Computed values

| formula | space group | theory | calculated bandgap energy [eV] |
|---|---|---|---|
| BaMgSiO4 | P213 | HSE06 | 6.06 |
| vanadium tungsten oxide (VWO5) | C2/m | r2SCAN+U+rVV10 | 1.33 |